DFT results

| compound | symmetry | functional | result |
|---|---|---|---|
| Cu2CoGeSe4 | I-42m | DFT-r2SCAN | total magnetic moment per atom 0.00 Bohr magnetons per atom |
| AcHI | R-3m | r2SCAN+rVV10 | color coordinate L* 68; redness (a*) -9; CIE 1976 b* coordinate 38; colour coordinate C* (CIELAB) 39 |